First-principles data

HSE06 run on V_O–2F complex near the Al2O3/Ga-terminated GaAs(001) interface, 0.1 Å into the amorphous Al2O3 from interface 1, the upper cation-terminated (001) face of GaAs against Al2O3 (remark: one site in one model; shallow levels aren't counted) finished: lowest-energy charge state over the entire GaAs bandgap = 0.00 e